DFT results

LiHfRhSi [F-43m] by PBEsol (remark: doubtful) => hole mass (harmonic mean over directions) 0.910 m_e
MgO₄SnZn₂ [Pmm2, No. 25] by r2SCAN+rVV10 (remark: doubtful) => hole mass (harmonic mean over directions) 1.358 m_e
AsLuS₂ [Cm, No. 8] by LDA => hole mass (harmonic mean over directions) 0.886 m_e
Al₂AsIn₂Sb₃ [Pmm2, No. 25] by PBEsol => hole mass (harmonic mean over directions) 0.071 m_e, shear modulus (Hill average) 25.73 GPa, Young's modulus (Hill average) 66.10 GPa, Poisson's ratio (Hill average) 0.285, Vickers hardness (empirical estimate) 3.885 GPa
H₄K₄PdPt [Cmmm, No. 65] by r2SCAN+SOC (remark: doubtful) => hole mass (harmonic mean over directions) 0.591 m_e
CdHgSe₄Zn₂ [I-42m, No. 121] by MS-PBEl => hole mass (harmonic mean over directions) 0.157 m_e
MgY2GeO6 [R-3] by r2SCAN+rVV10 (remark: doubtful) => hole mass (harmonic mean over directions) 1.149 m_e
Al₃As₂InSb₂ [R3m, No. 160] by WC (remark: doubtful: the gap is so narrow that the bands may be inverted) => hole mass (harmonic mean over directions) 0.095 m_e